| Formula | Symmetry | System | Functional | Computed bandgap [eV] |
|---|---|---|---|---|
| ZnLiVO4 | Cmcm | at 5 GPa | HSE | 4.60 |